DFT results

- Ca2 Ge3 Ru4 Si1 Sr2 in I4mm, no. 107: DFT (PBEsol) enthalpy of formation -0.55 eV atom⁻¹
- Au1 Ga1 Sn1 in F4̄3m, no. 216: r2SCAN+rVV10 enthalpy of formation -0.11 eV atom⁻¹
- Ag1 Al7 Ca2 in P4mm, no. 99: SG4 enthalpy of formation -0.23 eV atom⁻¹
- Ag1 Au5 in P6̄m2, no. 187: PET-OMAD-S (machine-learned potential) enthalpy of formation -0.01 eV atom⁻¹
- Cu1 In3 Lu1 in I4mm, no. 107: PET-MAD-S 1.6 (machine-learned potential) enthalpy of formation -0.22 eV atom⁻¹
- Au1 Ti2 V2 in I4/mmm, no. 139: HSE06 hybrid DFT enthalpy of formation -0.21 eV atom⁻¹
- lanthanum aluminium oxide (LaAlO₃) in P2₁/m, no. 11: DFT (PBEsol) enthalpy of formation -3.34 eV atom⁻¹ [measured: La2Al2O6 (R-3c): formation enthalpy -3588 kJ/mol, or -3.7185 eV/atom (298 K)]
- Hf3 In1 Ti2 in Cmmm, no. 65: optPBE-vdW enthalpy of formation -0.05 eV atom⁻¹